Simulation summary

monoclinic SnGeSiC7 in No. 8 | PET-MAD-S 1.6 (machine-learned potential) | bulk modulus B_0: 237 GPa
orthorhombic Hf2ZrNi4Ge2Si2 in No. 44 | PET-OMat-S (machine-learned potential) | bulk modulus B_0: 160 GPa
hexagonal Ru4Pt in No. 194 | HSE06 hybrid DFT | bulk modulus B_0: 338 GPa
orthorhombic V3C2 in No. 63 | PET-OMat-S (machine-learned potential) | bulk modulus B_0: 270 GPa
monoclinic MnFeCo2Ni6 in No. 11 | PET-OMat-S (machine-learned potential) | bulk modulus B_0: 180 GPa
tetragonal ScMnPb in No. 129 | MACE-MPA-0 (machine-learned potential) | bulk modulus B_0: 60 GPa
orthorhombic PtCu3 in No. 69 | MACE-MPA-0 (machine-learned potential) | bulk modulus B_0: 156 GPa
Ba6Pd2Zn in P-31m | MACE-MPA-0 (machine-learned potential) | bulk modulus B_0: 14 GPa